[DFT (r2SCAN)] cubic ScAl (Pm-3m), vacancy-mediated migration of platinum, on Sc's site, paired with a vacancy of Sc (remark: not checked against measurements; may not be converged with the cell's size): vacancy–solute binding energy, positive for attraction = 0.16 eV
[r²SCAN + one-dimensional multiphonon theory with HSE06 coupling] zinc-blende GaAs (F-43m), nearest-neighbor V(Ga)–Te(As) pair, net spin 1 μB at charge -1 and 0 μB at charge -2 (remark: depends on the cell's size; from an extrapolated curve; other routes probably dominate; such values missed their lab check badly, and real capture can be far faster): direct non-radiative multiphonon capture cross-section for holes at 300 K, defect initially in charge state -2 = 1.4e-16 cm²